Within r2SCAN+rVV10, TiSnTe<sub>3</sub> [Pnma] is found to have a normalized first moment of the occupied Te 5s projected density of states about E<sub>F</sub> of -11.36 eV, a 5p-projected electron count per Te site in the occupied bands of 4.4 and a normalized first moment of the occupied Te 5p projected density of states about E<sub>F</sub> of -2.84 eV.
La6Sb2AsTe3 [C2/m] was studied in r2SCAN+rVV10, where its normalized first moment of the occupied Te 5s projected density of states about E<sub>F</sub> equals -12.01 eV, its 5p-projected electron count per Te site in the occupied bands equals 4.4 and its normalized first moment of the occupied Te 5p projected density of states about E<sub>F</sub> equals -3.76 eV.
MgIn12Bi7 [R-3] was studied in r2SCAN+rVV10, where its normalized first moment of the occupied Bi 6p projected density of states about E<sub>F</sub> equals -2.66 eV.
Within r2SCAN+rVV10, La4GaPS2 [No. 10] is found to have a normalized first moment of the occupied Ga 4p projected density of states about E<sub>F</sub> of -0.59 eV, a 3p-projected electron count per P site in the occupied bands of 3.8, a normalized first moment of the occupied P 3p projected density of states about E<sub>F</sub> of -2.25 eV, a 3p-projected electron count per S site in the occupied bands of 4.6 and a normalized first moment of the occupied S 3p projected density of states about E<sub>F</sub> of -4.08 eV.
Within r2SCAN+rVV10, La6Ge3TeSe2 [C2/m] is found to have a normalized first moment of the occupied Se 4p projected density of states about E<sub>F</sub> of -3.33 eV.
Within r²SCAN, Y4AsPS2 [P2/m] is found to have a normalized first moment of the occupied P 3p projected density of states about E<sub>F</sub> of -3.41 eV, a 3p-projected electron count per S site in the occupied bands of 4.7 and a normalized first moment of the occupied S 3p projected density of states about E<sub>F</sub> of -5.24 eV.
Within r2SCAN+rVV10, SnTe<sub>5</sub> [P2/m] is found to have a normalized first moment of the occupied Te 5p projected density of states about E<sub>F</sub> of -3.02 eV.
Within r2SCAN+rVV10, Tl<sub>2</sub>InPaTe<sub>4</sub> [P2/m] is found to have a normalized first moment of the occupied Te 5p projected density of states about E<sub>F</sub> of -2.69 eV.
Within r²SCAN, Hf<sub>4</sub>C<sub>2</sub>SbAs [P-6m2] is found to have a normalized first moment of the occupied Sb 5p projected density of states about E<sub>F</sub> of -3.66 eV, a 4s-projected electron count per As site in the occupied bands of 1.5, a normalized first moment of the occupied As 4s projected density of states about E<sub>F</sub> of -11.23 eV, a 4p-projected electron count per As site in the occupied bands of 3.8 and a normalized first moment of the occupied As 4p projected density of states about E<sub>F</sub> of -3.16 eV.
Within r²SCAN, Y<sub>2</sub>GaAs [Cmcm] is found to have a normalized first moment of the occupied As 4s projected density of states about E<sub>F</sub> of -10.83 eV, a 4p-projected electron count per As site in the occupied bands of 4.0 and a normalized first moment of the occupied As 4p projected density of states about E<sub>F</sub> of -2.77 eV.
BaIn<sub>3</sub>Bi [I4mm] was studied in r2SCAN+rVV10, where its normalized first moment of the occupied Bi 6s projected density of states about E<sub>F</sub> equals -10.97 eV, its 6p-projected electron count per Bi site in the occupied bands equals 3.7 and its normalized first moment of the occupied Bi 6p projected density of states about E<sub>F</sub> equals -2.79 eV.
Within r2SCAN+rVV10, AgSnSb<sub>2</sub>Te<sub>4</sub> [P2/m] is found to have a normalized first moment of the occupied Te 5p projected density of states about E<sub>F</sub> of -3.57 eV.
Cs2MnU2Te6 [C2/m] was studied in r2SCAN+rVV10, where its normalized first moment of the occupied U 5f projected density of states about E<sub>F</sub> equals -0.82 eV, its 5s-projected electron count per Te site in the occupied bands equals 1.7, its normalized first moment of the occupied Te 5s projected density of states about E<sub>F</sub> equals -10.74 eV, its 5p-projected electron count per Te site in the occupied bands equals 4.6 and its normalized first moment of the occupied Te 5p projected density of states about E<sub>F</sub> equals -2.25 eV.
BaIn<sub>3</sub>Bi<sub>4</sub> [C2/m] was studied in r2SCAN+rVV10, where its normalized first moment of the occupied Bi 6s projected density of states about E<sub>F</sub> equals -10.73 eV, its 6p-projected electron count per Bi site in the occupied bands equals 3.3 and its normalized first moment of the occupied Bi 6p projected density of states about E<sub>F</sub> equals -2.55 eV.
Within r2SCAN+rVV10, Mg8InBi6 [R-3] is found to have a normalized first moment of the occupied Bi 6p projected density of states about E<sub>F</sub> of -2.21 eV.
Within r2SCAN+rVV10, Na<sub>3</sub>AgU<sub>2</sub>Se<sub>6</sub> [C2/m] is found to have a normalized first moment of the occupied Se 4p projected density of states about E<sub>F</sub> of -2.90 eV.
Within r2SCAN+rVV10, AgBiAuSe<sub>3</sub> [P2<sub>1</sub>/m] is found to have a normalized first moment of the occupied Au 5d projected density of states about E<sub>F</sub> of -4.19 eV, a 4p-projected electron count per Se site in the occupied bands of 4.6 and a normalized first moment of the occupied Se 4p projected density of states about E<sub>F</sub> of -2.77 eV.
Y<sub>4</sub>ScTe<sub>5</sub> [I4/m] was studied in r2SCAN+rVV10, where its normalized first moment of the occupied Te 5p projected density of states about E<sub>F</sub> equals -4.65 eV.
La<sub>4</sub>AsTe<sub>3</sub> [Cmmm] was studied in r2SCAN+rVV10, where its normalized first moment of the occupied As 4p projected density of states about E<sub>F</sub> equals -2.76 eV, its 5s-projected electron count per Te site in the occupied bands equals 1.6, its normalized first moment of the occupied Te 5s projected density of states about E<sub>F</sub> equals -12.12 eV, its 5p-projected electron count per Te site in the occupied bands equals 4.4 and its normalized first moment of the occupied Te 5p projected density of states about E<sub>F</sub> equals -3.89 eV.
Pu<sub>3</sub>Br<sub>7</sub>Cl [P3m1] was studied in r2SCAN+rVV10, where its normalized first moment of the occupied Cl 3p projected density of states about E<sub>F</sub> equals -5.75 eV.
Within r2SCAN+rVV10, V4SbTe8 [F-43m] is found to have a normalized first moment of the occupied Te 5s projected density of states about E<sub>F</sub> of -11.26 eV, a 5p-projected electron count per Te site in the occupied bands of 4.4 and a normalized first moment of the occupied Te 5p projected density of states about E<sub>F</sub> of -2.88 eV.
Within r2SCAN+rVV10, AgInSe<sub>2</sub> (silver indium selenide) [P3m1] is found to have a normalized first moment of the occupied Se 4p projected density of states about E<sub>F</sub> of -3.65 eV.
Y<sub>3</sub>CSb [P4/mbm] was studied in r²SCAN, where its normalized first moment of the occupied Sb 5p projected density of states about E<sub>F</sub> equals -3.58 eV.
CaGe<sub>2</sub>As<sub>2</sub> [P4<sub>2</sub>mc] was studied in r²SCAN, where its normalized first moment of the occupied As 4p projected density of states about E<sub>F</sub> equals -3.20 eV.
Within r2SCAN+rVV10, La<sub>4</sub>GeSbTe<sub>2</sub> [P2/m] is found to have a normalized first moment of the occupied Ge 4p projected density of states about E<sub>F</sub> of -1.33 eV, a 5s-projected electron count per Sb site in the occupied bands of 1.5, a normalized first moment of the occupied Sb 5s projected density of states about E<sub>F</sub> of -9.17 eV, a 5p-projected electron count per Sb site in the occupied bands of 3.7, a normalized first moment of the occupied Sb 5p projected density of states about E<sub>F</sub> of -2.29 eV and a 5s-projected electron count per Te site in the occupied bands of 1.6.
Within r2SCAN+rVV10, In4Sb3As [P-43m] is found to have a normalized first moment of the occupied Sb 5p projected density of states about E<sub>F</sub> of -2.48 eV, a 4s-projected electron count per As site in the occupied bands of 1.5, a normalized first moment of the occupied As 4s projected density of states about E<sub>F</sub> of -10.92 eV, a 4p-projected electron count per As site in the occupied bands of 3.7 and a normalized first moment of the occupied As 4p projected density of states about E<sub>F</sub> of -2.85 eV.
La<sub>4</sub>BiPTe<sub>2</sub> [P2/m] was studied in r2SCAN+rVV10, where its normalized first moment of the occupied Te 5p projected density of states about E<sub>F</sub> equals -3.65 eV.
Within r²SCAN, BiCu<sub>6</sub>S<sub>6</sub> [Cm] is found to have a normalized first moment of the occupied S 3p projected density of states about E<sub>F</sub> of -3.49 eV.
Zr<sub>4</sub>GeC<sub>3</sub> [P6<sub>3</sub>/mmc] was studied in r²SCAN, where its normalized first moment of the occupied C 2p projected density of states about E<sub>F</sub> equals -3.15 eV.
Within r²SCAN, Lu<sub>2</sub>Co<sub>12</sub>P<sub>7</sub> [P-6] is found to have a normalized first moment of the occupied P 3p projected density of states about E<sub>F</sub> of -5.60 eV.
Within r2SCAN+rVV10, Ba<sub>2</sub>InBiSb [P2<sub>1</sub>/m] is found to have a normalized first moment of the occupied Sb 5p projected density of states about E<sub>F</sub> of -2.09 eV.
EuFe4Sb12 [Im-3] was studied in r²SCAN, where its normalized first moment of the occupied Sb 5s projected density of states about E<sub>F</sub> equals -9.35 eV, its 5p-projected electron count per Sb site in the occupied bands equals 3.3 and its normalized first moment of the occupied Sb 5p projected density of states about E<sub>F</sub> equals -3.13 eV.